Computed values

Calculations on Ba3Cd2O3Se2 (space group R3m) with hybrid DFT (HSE06) yield a theoretical minimum direct energy gap of 2.80 eV.

Calculations on Ga3 Ru1 Y2 (space group No. 63) with DFT (r2SCAN) yield a crystallographic density D<sub>x</sub> of 7.27 g/cm^3, an energy above the convex hull of competing phases of 77 meV atom⁻¹, an atomisation energy per atom of 4.48 eV atom⁻¹ and a density of states at the Fermi energy of 0.59 per eV per atom.

With r2SCAN+rVV10, we obtain for Br5 Cs1 Pb2 (space group No. 127) a crystallographic density D<sub>x</sub> of 5.68 g/cm^3, an energy above the convex hull of competing phases of 11 meV atom⁻¹ and an atomisation energy per atom of 3.13 eV atom⁻¹.

With DFT (r2SCAN), we obtain for Tl2CuNiCl6 (space group Cmmm) a magnetic moment of 0.00 μB per atom.

Calculations on brownmillerite-type Sr<sub>2</sub>Fe<sub>2</sub>O<sub>5</sub> (space group No. 46) with r2SCAN+U+rVV10 yield a crystallographic density D<sub>x</sub> of 5.03 g/cm^3 and an energy above the convex hull of competing phases of -17 meV atom⁻¹.

Calculations on β-sodium bisulfate with r2SCAN+rVV10 yield an E<sub>f</sub> of -1.65 eV atom⁻¹. When NaHSO4 (P-1) is measured, the formation enthalpy is -1125.5 kJ/mol (298 K).

Calculations on sodium orthostannate (space group No. 82) with r2SCAN+rVV10 (remark: the crystal is unstable) yield an oxidation potential vs. Na metal of 0.16 V, a cathodic limit vs. Na of 1.07 V and a voltage window width ΔV (vs. Na) of -0.91 V.

With DFT (r2SCAN), we obtain for LaCu5Ga3 (space group Cmcm) an E<sub>f</sub> of -0.28 eV atom⁻¹.

With DFT (r2SCAN), we obtain for SrP2O6 (space group C2221) an E<sub>f</sub> of -2.69 eV atom⁻¹. As measured, SrP2O6 (phase not stated) has a formation enthalpy of -587.5 kcal/mol (derived from vapour pressure data, Knudsen effusion).

Calculations on lithium yttrium bromide (space group No. 5) with hybrid DFT (HSE06) yield a theoretical energy band gap of 5.33 eV.

Calculations on Br9 Cs3 Sc2 (space group No. 166) with r2SCAN+rVV10 yield a crystallographic density D<sub>x</sub> of 4.31 g/cm^3, an energy above the convex hull of competing phases of 25 meV atom⁻¹ and an atomisation energy per atom of 3.78 eV atom⁻¹.

Calculations on Ag1 Ba2 In1 Te4 (space group No. 121) with DFT (r2SCAN) yield an average volume per atom of 33.8 A^3/atom.

Calculations on Ac2 Fe1 Mn1 O6 (space group No. 87) with r2SCAN+U yield a maximum local moment m<sub>max</sub> of 3.91 Bohr magnetons, a μ<sub>0M</sub> of 0.00 T and an energy of the lowest non-ferromagnetic order relative to the ferromagnetic state of -105 meV per magnetic atom.

With the Bethe-Salpeter equation (on r2SCAN's bands), we obtain for Ba2 Cl6 Sr1 (space group No. 71) (gap: G0W0) a lowest singlet exciton binding energy from the Bethe–Salpeter equation of 0.995 eV, a first bright exciton energy above S<sub>1</sub> of 195 meV, a total oscillator strength of the lowest bright exciton of 0.34 per nm³, an oscillator strength of the first bright exciton along its strongest polarization direction of 1.0 per nm³ and a singlet–triplet exchange splitting of the lowest exciton of 104.4 meV.

Calculations on iron(II) oxide (space group No. 12) with r2SCAN+U yield a magnetic moment of 0.00 μB per atom.

Calculations on Al2 Sb1 Sc1 Te6 (space group No. 6) with r2SCAN+D3 yield a crystallographic density D<sub>x</sub> of 5.10 g/cm^3.

Calculations on Li1 Na1 O6 Te1 Th1 (space group No. 4) with DFT (r2SCAN) yield an average volume per atom of 12.3 A^3/atom.

With r2SCANh, we obtain for beryllium silicon nitride (space group No. 26) a theoretical energy band gap of 6.45 eV.

Calculations on Cl7 S1 Sb1 (space group No. 2) with r2SCAN+D4 yield a crystallographic density D<sub>x</sub> of 2.59 g/cm^3.

Calculations on TiBr2 (space group P-3m1) with r2SCANh yield an E<sub>f</sub> of -1.54 eV atom⁻¹. Experimentally, it has a formation enthalpy of -402 kJ/mol, or -1.39 eV/atom (298 K).

Calculations on ordered Ba<sub>0.5</sub>Sr<sub>0.5</sub>CO<sub>3</sub> (space group No. 11) with DFT (r2SCAN) yield a theoretical energy band gap of 5.17 eV.

Calculations on 2H-molybdenum diselenide (space group No. 194) with r2SCAN+D4 yield a magnetic moment of 0.00 μB per atom.

With DFT (r2SCAN), we obtain for Na2CoS2 (space group Ibam) a theoretical minimum direct energy gap of 1.53 eV.

With a test of r2SCAN+U+rVV10's magnetic order (no splitting calculated), we obtain for Br4 Cr1 Mn1 (space group No. 43) a mean AM spin splitting at the HSE06 level of 0.000 eV.